Compound, Space group, Case, Functional, Remark, Result
CHCHCHCHC* → CHCHCH* + CHC* on Al/Ni-terminated NiAl(110), -, -, r2SCAN+rVV10//rev-vdW-DF2, the same calculation in rev-vdW-DF2 missed its lab check, Ea from the adsorbed reactant 1.24 eV
gas-phase reaction W(CF3)F5⁻ → W(CF3)F4⁻ + F, -, -, ωB97M-V//ωB97X-D3(BJ), not checked against measurements, energy of dissociation at 0 K 5.09 eV
diamond-cubic germanium, Fd-3m, "V_Ge-Bi_Ge associate, net magnetization 1 μB (q = 0), 2 μB (q = -1)", HSE06 hybrid DFT, the spin is unsure; depends on the cell's size; such energies were too low in their lab check, "vertical emission energy for recombination of a conduction band electron with the defect in charge state 0 0.60 eV; vertical optical ionization energy, electron to the conduction band, initial charge state -1 0.63 eV; vertical emission energy for radiative hole capture at charge state -1 0.16 eV; vertical absorption energy for exciting a valence band electron to the defect at charge 0 0.19 eV"
gas-phase dissociation BMe2(StBu)⁻ → BMe2 + StBu⁻, -, -, ωB97M-V//ωB97X-D3(BJ), not checked against measurements; the ion is at best metastable, energy of dissociation at 0 K 1.87 eV